DFT results

the tantalum tungsten boride TaWB2 (R-3m) was studied in PET-OMAD-S (machine-learned potential), where its Hill-averaged shear modulus GH equals 144.6 GPa, its VRH-averaged elastic modulus E equals 366.1 GPa, its elastic constant C11 equals 446.5 GPa, its elastic constant C12 equals 152.3 GPa, its elastic constant C13 equals 186.6 GPa and its elastic constant C33 equals 403.7 GPa.